Simulation summary

When Ga_{Si} (site 1 of 4) in monoclinic TiSi2C3 in Cm (1 out of 16) is calculated with r2SCAN, the total spin moment per cell is 1 μ_B and the maximum site-projected spin moment is 0.320 μ_B.

We ran HSE06 on tetragonal CsLiMnTe2 in I-4m2 (remark: not the ground state) and found that its theoretical largest spacing between adjacent energy levels near the Fermi level is 2.267 eV, its theoretical gap between the highest occupied and lowest unoccupied levels is 2.267 eV and its maximum site-projected spin moment is 4.650 μ_B.

We ran r2SCAN on Sb_{Se} (site 1 of 2) in monoclinic Ag2Ga2Se3Te in C2 (1 out of 12) and found that its substitution energy is 1.70 eV.

We ran N12 on v_{H}× in monoclinic CsRbHOCl in Cm (calculated in a cell of 30 atoms) and found that its total spin moment per cell is 1 μ_B and its maximum site-projected spin moment is 0.782 μ_B.

When v_{Ge}× (site 1 of 2) in tetragonal YIr4Ge6 in I-42m (33-atom cell, μ_i = μ_i(pure element)) is calculated with HSE06 (remark: doubtful: it includes the strain energy of another functional's geometry), the defect formation energy is 0.76 eV.

When the (010) surface of Hf3Ti2C2N3 in Imm2 (6.7 Å film) is calculated with HSE06, the vacuum work function is 2.66 eV.

We ran PBEsol on v_{In}× (site 1 of 2) in rhombohedral In3Al2N5 in R-3m (calculated in a cell of 40 atoms) and found that its total spin moment per cell is 1.028 μ_B and its maximum site-projected spin moment is 0.102 μ_B.

We ran vdW-DF3-opt1 on a sheet of Ca2PbI6 in P-31m (3 layers) and found that its IP is 6.56 eV.

We ran r2SCAN on a (110)-oriented surface of tetragonal NbRuRhAl in P4mm (6.3 Å thick layer) and found that its mean distance to the closest neighbouring atom is 2.578 Å, its film thickness (nucleus to nucleus) is 4.619 Å and its min. internuclear distance is 2.528 Å.

We ran PBEsol on a (110)-oriented film of Ca2Pd2In3 (about 8 Å thick, orientation given in the ordered crystal's axes, with strontium in place of the outermost calcium) and found that its mean distance to the closest neighbouring atom is 2.761 Å, its thickness t measured between outermost atomic centres is 7.122 Å and its first-neighbor distance from a substitutional site to the film's host atoms is 3.200 Å.

We ran HSE12s on a (100)-oriented surface of monoclinic thallium hexafluoroantimonate (TlSbF6) in C2/m (15.3 Å thick layer) and found that its electron affinity χ is 3.87 eV.

We ran PBEsol on Zr2Nb2Pd in I4/mmm and found that its formation energy is -0.31 eV per atom.

We ran PBEsol on v_{N}× in alpha-Gd2NCl3 (24-atom cell, μ_i = μ_i(pure element)) and found that its defect formation energy is 4.16 eV.

When rock-salt ScS in Fm-3m is calculated with vdW-DF3-opt1, the density of states within about 0.4 eV of the Fermi energy is 0.546 states/eV per atom.

We ran HSEsol+SOC on a (001)-oriented surface of cubic PdHg in P2_13 (5.2 Å thick layer) (remark: doubtful) and found that its density of states within about 0.2 eV of the Fermi energy is 0.300 states/eV per atom.

We ran TM on a (001) film of Cu2Al (about 8 Å thick ({0001} on the underlying hexagonal axes), with Ti for the outermost Al) and found that its theoretical E_gap is 0.00 eV.

When the (100) surface of Li2ZrO3 in Cmmm (4.2 Å film) is calculated with LDA, the IP is 6.08 eV.

When a (100)-oriented surface of tetragonal HfTi2Ga2 in P4/mbm (10.8 Å thick layer) is calculated with PBEsol, the density of states within about 0.2 eV of the Fermi energy is 1.199 states/eV per atom.

We ran MS-B86bl on a free-standing 2D crystal of trigonal PtPdTe3Se in P3m1 (layer count 3) and found that its density of states within about 0.2 eV of the Fermi energy is 0.441 states/eV per atom.

We ran SCAN+rVV10 on tetragonal Mn5B2Ge in I4/mcm (remark: doubtful: it includes the strain energy of another functional's geometry) and found that its formation energy is -0.30 eV per atom.

When a free-standing 2D crystal of triclinic MnAs2F12 in P-1 (layer count 2) is calculated with HSE06, the electron affinity χ is 4.91 eV.

We ran HSE06 on v_{Br}× (5-fold site) in orthorhombic Na2HgBr4 in Cmmm (28-atom cell, μ_i = μ_i(pure element)) (remark: doubtful: it includes the strain energy of another functional's geometry) and found that its defect formation energy is 2.68 eV.

We ran PET-OMat-S (machine-learned potential) on Hf_{Y} in tetragonal YZr4Ru5 in P4/mmm (1 out of 4) and found that its substitution energy is -0.65 eV.

We ran HSE06 on Zn substituting for Pd (next to 4 Pd and 8 Pt) in IrPt4Pd3 in C2/m (1 in 12) (remark: doubtful: it includes the strain energy of another functional's geometry) and found that its substitution energy is -1.74 eV.

We ran N12 on Lu_{Ti} (14-fold site) in cubic Ti2Ni in Fd-3m (1 out of 16) (remark: doubtful: it includes the strain energy of another functional's geometry) and found that its substitution energy is 0.40 eV.

When trigonal Ba3HfSn2O9 in P-3m1 is calculated with r2SCAN+D3(BJ), the theoretical largest spacing between adjacent energy levels near the Fermi level is 3.371 eV and the theoretical gap between the highest occupied and lowest unoccupied levels is 3.371 eV.

We ran PET-OMat-S (machine-learned potential) on tetragonal Fe5PtPd3Ni in P4mm and found that its V/N is 13.3 A^3/atom.

We ran r2SCAN on Li_{Cu} in monoclinic Y2CuTe in P2_1/m (1 out of 8) and found that its substitution energy is 0.74 eV.

We ran r2SCAN on trigonal Zr6CN2 in P-31m and found that its cell parameter a is 5.713 Å and its cell length c is 5.322 Å.

We ran r2SCAN on a (010)-oriented surface of orthorhombic Ba5Ca in Amm2 (6.4 Å thick layer) (remark: doubtful: the cells may differ in a second way, such as a distortion that only some of them made, so their differences needn't come from the stated change) and found that its surface energy γ is 0.35 J m⁻².

We ran HISS on Ti2Au2AlTl in P-4m2 and found that its theoretical E_gap is 0.79 eV.

We ran r2SCAN on v_{Rh}× in tetragonal Mg2NbRh4In in P4/mmm (calculated in a cell of 32 atoms) and found that its mean outward NN displacement Δr around the defect is -0.025 Å and its greatest distance moved by any host atom is 0.094 Å.